First-principles data

α-cristobalite SiO2(101) surface with 4.9 single silanol groups per nm², band of the Hf-O stretch of OH bonded to Hf (mixed with the motion of the slab's own bonds; the highest in wavenumber of 3 such; one mode per cell) at the reacting site before the step Hf-O-H* + HfCl4 → Hf-O-HfCl3* + HCl (earlier: HfCl4 binds at O-H and loses Cl as HCl, then H2O replaces the grafted group's Cl with OH, releasing HCl (three times)), cell area 1.6 nm² by r²SCAN+rVV10 (remark: not checked against measurements; less sure, as it couples to atoms that were held) → IR intensity per cell with the field normal to the surface 66 km/mol
Si(100)-(2×1), with one H on each dimer atom, band of the bend of SiH bonded to three Si (4 modes per cell) at the reacting site after the step Si-H* + Hf(NEtMe)4 → Si-Hf(NEtMe)3* + HNEtMe, 1.2 nm² cell by r²SCAN+rVV10 (remark: not checked against measurements; this method's intensities are noisy on Si and Ge, and weak ones by twofold or more; the product may have lower forms) → IR intensity per cell with the field normal to the surface 0.5 km/mol
(10-10) surface of β-Si3N4 bearing 4.5 NH2 and 4.5 NH per square nanometer, band of the N-H stretch of NH bonded to two Si (6 modes per cell), cell area 1.3 nm² by r²SCAN+rVV10 (remark: not checked against measurements) → IR intensity per cell with the field normal to the surface 22 km/mol